Simulation summary

Crystal, Symmetry, System, Method, Remark, Result
ZnSe (zinc monoselenide), F-43m, "Be_Zn at the (111) CTB, a rotation twin, charge 0", PBEsol on r²SCAN geometries, not checked against measurements, "ΔE_seg (site adjacent to the fault plane, nearest position, negative = segregation favored) 0.016 eV; E_seg at the most stable site near the fault, negative for binding -0.003 eV"
diamond (carbon), -, P_{C}, DFT-r2SCAN, this charge state isn't settled, "on-site magnetic moment of P in the 0 charge state, integrated over the PAW sphere 0.08 Bohr magnetons"
solid-phase Ir(acac)3 (acac = acetylacetonate), -, "molecular crystal, space group P21/c, 4 formula units per primitive cell, hypothetical packing copied from the Cr analogue", rev-vdW-DF2, this method missed its lab check on differences between like compounds; this functional's sublimation energies depend on the pseudopotentials, static sublimation energy without vibrational contributions 147.9 kJ mol⁻¹; molar sublimation enthalpy Δ_subH_m(298 K) 140.9 kJ mol⁻¹; energy cost of breaking up the lattice into free molecules without geometry relaxation 155.1 kJ mol⁻¹; conformational energy change from the in-crystal to the relaxed gas-phase geometry -7.3 kJ mol⁻¹
isolated neutral Ni–Rh atom pair, -, "lowest electronic state found, relative to the separate atoms", scalar-relativistic CCSD(T), not checked against measurements, E_int at R = 1.3 Å 25.38 eV; E_int at R = 1.4 Å 14.61 eV; E_int at R = 1.5 Å 7.892 eV; E_int at R = 1.6 Å 3.502 eV; E_int at R = 2 Å -1.562 eV
aqueous equilibrium [NbO(O2)(OH)2(H2O)2]⁻ + H2O2 ⇌ [NbO(O2)2(H2O)2]⁻ + 2 H2O, -, "ligand, in any protonation state: peroxide", PBE0-D3(BJ)/SMD//B3LYP-D4 with 12 explicit outer waters, "not checked against measurements, and ωB97M-V/SMD's mean absolute error on binding constants is 1.8 log units", decadic logarithm of Keq at 25 °C 7.2
β-Si3N4(0001) surface with 6.0 NH2 groups and 6.0 NH groups per nm², -, "etch step (*N)2(*NH)ZrF + HF(g) + H2O(g) → (*N)2ZrF2···*NH2 + H2O(g) (HF adding across the Zr-N back bond (to *NH), with H2O as the proton's relay; Zr in place of the reacting Si atom; the site also has a dative bond to *NH), 1.50 nm² cell", HSE06-D3(BJ)//r²SCAN+rVV10, not checked against measurements, simultaneous adsorption energy of both reactant molecules (below zero when bound) -1.17 eV; reaction energy from separated reactants to separated products -1.57 eV; final-state energy relative to the separated reactants (products still adsorbed) -1.84 eV; desorption energy E_des of the volatile product 0.27 eV
O at the Σ27 (115)[1-10] symmetric tilt grain boundary in fcc Cu, -, "interstitial, 1.0 solute atoms per nm²", r²SCAN + Landauer transport, this method missed its lab check on pure metals' clean boundaries; may depend on the cell's size; may not be converged; the boundary changed form in its last relaxation, ΔγGB (specific resistance change from the clean GB) 0.113 fΩ m²; resistance–area product (RA) 0.235 fΩ m²; 1 − T̄ (T̄ = mean electron transmission probability) 21.0 %; area-normalized Landauer conductance 0.8930 ×10¹⁵ S/m²
Hf-substituted NiAl(110) (one Al replaced in the terminating Al/Ni plane), -, -, BEEF-vdW on rescaled rev-vdW-DF2 geometries, the same calculation in rev-vdW-DF2 missed its lab check on pure metals, "Hf_Al defect formation energy with chemical potentials from solid Hf and solid Al 0.36 eV; E_seg (vs. equivalent site 4.2 Å deep, negative when this site is preferred) -0.45 eV"